Simulation summary

a-InGaZnO4 model prepared by cooling at 3 K/ps, O atom (bonded to 1 In, 1 Ga and 2 Zn; 3.96 Å from the defect) at interstitial H (charge +1; as a hydroxyl; nearest metals Ga at 2.3 Å, Ga at 2.6 Å, In at 2.8 Å, In at 3.1 Å and In at 3.1 Å) by r2SCAN meta-GGA (remark: such values missed their lab check; a learned potential made the glass) => electric quadrupole coupling constant C_Q of the O-17 nucleus 3.51 MHz, quadrupolar asymmetry parameter η_Q 0.56